Computed values

With PET-MAD-S 1.6 (machine-learned potential), we obtain for cubic Ga2PSb (F-43m) a relative energy E_rel (reference: R3m ordering) of 0.710 meV/atom.